{"compound": "O4TcTi", "space_group": "I41md", "system": "bands: r2scan, kelvin: 600", "method": "r²SCAN+DMFT on the frontier bands at 600 K", "z component of the instantaneous local moment in frontier-band DMFT [μ_B]": 2.93}